Calculations on Sn2MnZnO6 (R3) with r2SCAN+U yield a largest spin moment within a sphere of 4.20 μB.
Calculations on Bi2Eu (I41/amd) with r2SCAN+rVV10 yield a largest spin moment within a sphere of 6.86 μB and a best other order less best altermagnet of -2.7 meV per magnetic atom.
Calculations on AlRhCoTi (F-43m) with DFT-r2SCAN yield a largest spin moment within a sphere of 1.37 μB.
With DFT-r2SCAN, we obtain for Sn3FeY (Amm2) a largest spin moment within a sphere of 2.58 μB.